Cd on ZnO(10-10) by r²SCAN => interface energy E_int 0.71 J/m2
3C-SiC(110)/HfRh3 interface by r²SCAN => interface energy E_int 1.55 J/m2
ZnSe(001)/VSi2 interface by r²SCAN => interface energy E_int 1.76 J/m2
Si(110)/Hf2Si interface, with interfacial Pt by r²SCAN => interface energy E_int 0.37 J/m2
Si(111)/LuSi interface, with interfacial Ga by r²SCAN => interface energy E_int 0.86 J/m2
GaN(0001)/Nb5Si3 interface by r²SCAN => interface energy E_int 1.89 J/m2
GaN(000-1)/Ir2P interface by r²SCAN => interface energy E_int 1.42 J/m2
diamond(111)/Pt2Ge interface by r²SCAN => interface energy E_int 3.37 J/m2
Ge(111)/LaC2 interface by r²SCAN => interface energy E_int -0.12 J/m2
4H-SiC(0001)/C49-TiSi2 interface by r²SCAN => interface energy E_int 1.66 J/m2
InAlP2(001)/Sr5Ge3 interface by r²SCAN => interface energy E_int -0.91 J/m2
InAlAs2(001)/YCu5 interface by r²SCAN => interface energy E_int 0.13 J/m2
GaN(10-10)/Ag interface by r²SCAN => interface energy E_int 1.81 J/m2
La3Se4 on CdSe(0001) by r²SCAN => interface energy E_int 0.03 J/m2
6H-SiC(0001)/ZrVSi interface by r²SCAN => interface energy E_int 1.87 J/m2
GaN(000-1)/Zr2Pd interface by r²SCAN => interface energy E_int -0.77 J/m2